tetragonal K$_{2}$NbCl$_{6}$ (No. 128), neutral missing Cl atom (1-fold site), 36-atom supercell, elemental reference states; DFT-PBEsol; formation energy: 2.89 eV
monoclinic Mg$_{3}$ScZr$_{2}$ (No. 12); MS-B86bl; density of states within about 0.4 eV of the Fermi level: 0.896 states/eV per atom
SrScSb (P4/nmm), Mg substituting for Sc, 1 in 8; mBEEF (remark: doubtful: it includes the strain energy of another functional's geometry); substitution energy: 0.73 eV
trigonal CoCuSnBi (No. 156); DFT-HSE06; calculated band gap: 0.00 eV
orthorhombic Cd$_{5}$ZnSTe$_{5}$ (No. 25), neutral missing Cd atom (site 3 of 5), 24-atom supercell, elemental reference states; PET-OMat-S (machine-learned potential); formation energy: 2.29 eV
triclinic La$_{3}$Au$_{8}$Al$_{3}$ (No. 2); DFT-r2SCAN; lattice constant a: 4.605 Å; lattice constant b: 8.686 Å; lattice constant c: 8.758 Å
W5RuIr4 (P4/mmm), (101) surface, 10.9 Å film; DFT-r2SCAN; work function: 4.54 eV
trigonal Mg$_{3}$HfCo$_{8}$ (No. 156), neutral missing Co atom (site 1 of 4), 36-atom supercell, elemental reference states; DFT-PBEsol; formation energy: 1.62 eV
pyrochlore In$_{2}$Ge$_{2}$O$_{7}$, Y replacing In, substituted fraction x = 1/8; MACE-MPA-0 (machine-learned potential); substitution energy: -5.39 eV
orthorhombic HfNb$_{3}$CN$_{2}$ (No. 44); N12; density of states within about 0.2 eV of the Fermi level: 0.453 states/eV per atom
cubic Sr$_{3}$Ta$_{4}$O$_{12}$ (No. 204), Ca replacing Sr, substituted fraction x = 1/6; DFT-r2SCAN; density of states within about 0.4 eV of the Fermi level: 0.166 states/eV per atom
LiAgAl2Se4 (I-4); DFT-PBEsol (remark: doubtful); hole mass (harmonic mean over directions): 1.447 m_e
monoclinic Cd$_{2}$ZnSe$_{2}$Te (No. 8); MACE-MPA-0 (machine-learned potential); volume: 30.2 Å³/atom
Rh7In3 (C2/m), (110) surface, 7.7 Å film; DFT-r2SCAN; surface energy: 1.88 J/m2
Sn7Ge6Si3 (Pm), In substituting for Sn (site 1 of 7), 1 in 14; DFT-PBEsol; substitution energy: 0.27 eV
monoclinic Ru$_{6}$ZnSi$_{5}$ (No. 12), neutral antisite Zn on the Si sublattice (site 2 of 3), calculated in a cell of 24 atoms; r²SCAN+SOC; density of states within about 0.4 eV of the Fermi level: 0.435 states/eV per atom
trigonal ordered PtS$_{0.25}$Se$_{1.25}$Te$_{0.5}$ (No. 156), As replacing Se (site 1 of 5), substituted fraction x = 1/15; OFR2; density of states within about 0.4 eV of the Fermi level: 0.284 states/eV per atom
IrSb (P63/mmc), Pt substituting for Ir, 1 in 24; optB86b-vdW (remark: doubtful: it includes the strain energy of another functional's geometry); substitution energy: -0.49 eV
tetragonal MoPt$_{7}$ (No. 139), neutral missing Pt atom (next to 12 Pt), Pt-rich case, periodic cell with 40 atoms; r²SCAN+SOC (remark: doubtful: it includes the strain energy of another functional's geometry); formation energy: 1.05 eV
tetragonal Ag$_{8}$As(100) surface (No. 139), film 4.3 angstroms in thickness; DFT-HSE06 (remark: doubtful: it includes the strain energy of another functional's geometry); surface energy: 0.90 J/m2
orthorhombic MgCd$_{2}$Te$_{3}$(110) surface (No. 36), film 13.5 angstroms in thickness; DFT-HSE06; calculated band gap: 2.54 eV
Cu2AgSn3Sb3 (R3); rVV10; density of states within about 0.4 eV of the Fermi level: 0.462 states/eV per atom; highest zone-centre vibration of the computed cell: 179.7 cm⁻¹; energy of mixing from CuSnSb and AgSnSb in the P3m1 structure: 7.507 meV/atom
SrAgZn2In (C2), Li substituting for Ag, 1 in 5; DFT-HSE06; substitution energy: 0.21 eV
Co4FePtNi12 (P-1); DFT-r2SCAN; net magnetic moment: 1.08 μB/atom
tetragonal ordered HgSe$_{0.2}$Te$_{0.8}$ (No. 82); DFT-PBEsol; formation energy: -0.16 eV/atom
orthorhombic NiGa$_{2}$O$_{4}$ (No. 74), N replacing O (next to 3 Ga and 1 Ni), substituted fraction x = 1/16; DFT-HSE06 (remark: not the ground state); calculated gap between filled and empty levels: 1.792 eV; net spin moment of the cell: 7 μB; largest spin moment on one atom: 1.698 μB
rhombohedral LuH$_{2}$Br (No. 166); HSE06+D3; calculated band gap: 2.38 eV
beta-MoSi2 (P6222), Nb substituting for Si, 1 in 18; DFT-HSE06 (remark: doubtful: it includes the strain energy of another functional's geometry); substitution energy: 2.52 eV
rock-salt HfN (Fm-3m), Cu substituting for Hf, 1 in 27; DFT-r2SCAN; lattice constant a: 4.524 Å; mean distance from the doped site to its 6 nearest neighbours: 2.349 Å; change in volume per atom: -0.093 %
orthorhombic VCo$_{2}$NiSi$_{5}$(100) surface (No. 44), film 3.7 angstroms in thickness; DFT (LDA); density of states within about 0.2 eV of the Fermi level: 0.503 states/eV per atom
tetragonal RhSn$_{2}$ (No. 140), Ni replacing Sn, substituted fraction x = 1/16; DFT-HSE06 (remark: doubtful: it includes the strain energy of another functional's geometry); substitution energy: 1.33 eV
orthorhombic Sr$_{2}$HgP$_{2}$ (No. 36); PET-OMAD-S (machine-learned potential); shear modulus (Hill average): 27.71 GPa; Young's modulus (Hill average): 69.04 GPa; Poisson's ratio (Hill average): 0.246